Simulation summary

compound  space group  functional  remark  K_0 [GPa]
Ti2Pd3Ag  P4mm, no. 99  PBEsol  -  171
Ca4Mn4Sn3Ge  I4mm, no. 107  r2SCAN  not the ground state; doubtful  49
Ti2AgAl8  P4/mmm  EAM (force field)  -  72
Ga5B3P8  R3m, no. 160  PET-MAD-S 1.6 (machine-learned potential)  -  103
SrCa2MgO4  Cmmm, no. 65  PBEsol  -  114
Hf4PdHg  P4/mmm, no. 123  HSE06  -  129
Zr8TaW  P-1, no. 2  HSE06  -  100
CaNi2GaSi  I4mm, no. 107  HSE06  -  89
InAlBP3  P3m1, no. 156  MACE-MPA-0 (machine-learned potential)  -  85
Ca2GeSiN4  I-4, no. 82  PET-OMAD-S+D3(BJ) (machine-learned potential)  -  134
VWGe2Si2  P4mm, no. 99  PBEsol  -  185
Ti3NbAl2N2  P3m1, no. 156  PBEsol  -  173
PdSn2  Fm-3m, no. 225  PBEsol  -  93
Ca2SnGeSe4  P2/m, no. 10  LDA  -  60
KYSeS  C2/m, no. 12  PET-OMat-S (machine-learned potential)  -  38
In5P4As  Imm2  r2SCAN  -  66
Pb3SnSe2Te2  R3m, no. 160  PET-MAD-S 1.6 (machine-learned potential)  -  41
Ca3PBr3  Pm-3m, no. 221  HSE06  -  39
NbPdGe  P63mc, no. 186  PBEsol  -  180
WRuAl2  Cmcm, no. 63  PET-MAD-S 1.6 (machine-learned potential)  -  184
KCaIrH6  F-43m  LDA  -  45
Ta4CP2N  P-3m1  PET-OMat-S (machine-learned potential)  -  218
AuCuSn  I4/mmm, no. 139  PBEsol  -  109
CaRhN  P42/mmc, no. 131  PBEsol  -  109
Rh3PtAl4  Pmmm  PBEsol  -  210
GaAlSb2  Pmc21, no. 26  PBEsol  -  53
Mn3Pb  P4mm, no. 99  MACE-MPA-0 (machine-learned potential)  doubtful  65
Al2AsPSe6Te2  P1, no. 1  PBEsol  -  23
Sc2Te3  R-3c, no. 167  PET-MAD-S 1.6 (machine-learned potential)  -  50
VTaNbC3  P4mm, no. 99  PBEsol  -  323
Ru2GeSb  Pmc21, no. 26  PET-OMAD-S (machine-learned potential)  -  159
Cd2Hg2SSeTe2  Cmm2, no. 35  PBEsol  -  48